{"compound": "OH-terminated amorphous SiO₂ (4.1 OH nm⁻²)", "system": "C atom (in C7H8OSi; bonded to 3 H and O) of the adsorbed product of the step O-H* + O-SiPh(OMe)2* → (O)2SiPh(OMe)* + MeOH (earlier: SiPh(OMe)3 binds at O-H and loses OMe as MeOH), adsorbate coverage of 0.69 per nm²", "method": "r2SCAN+rVV10", "remark": "one small patch, and a learned potential made the glass; the surface is metastable, as it has a lower form; the product may have lower forms", "bond length C-H [Å]": 1.09, "bond length C-O [Å]": 1.44, "height above the adsorbate-free surface's top heavy atom [Å]": 1.8}